Na₂ZnGe₂Se₆ [I4/mcm, tetragonal] | r2SCAN+rVV10 | gap slope with pressure: -102 meV/GPa | calculated gap slope with log volume: 2.18 eV | calculated least direct gap slope with log volume: 2.05 eV | hydrostatic bulk modulus: 21.3 GPa
C₃₂H₃₀Cu₂N₆O₆ [P1̄, triclinic] | HSE06 | sizes of the largest moments within atomic spheres (Cu): 0.70 μB
NiAuSb4 [P21/c] | r2SCAN | reflectance (450 nm): 66 % | reflectance (550 nm): 66 % | reflectance (633 nm): 65 % | reflectance (650 nm): 65 %
YPo [Fm3̄m, cubic] | r2SCAN+rVV10 | interband ε2 (0.5 eV): 9.1 | interband ε2 (0.75 eV): 5.2 | interband ε2 (1 eV): 4.3 | interband ε2 (1.25 eV): 3.7 | interband ε2 (1.5 eV): 3.8 | interband ε2 (2 eV): 2.9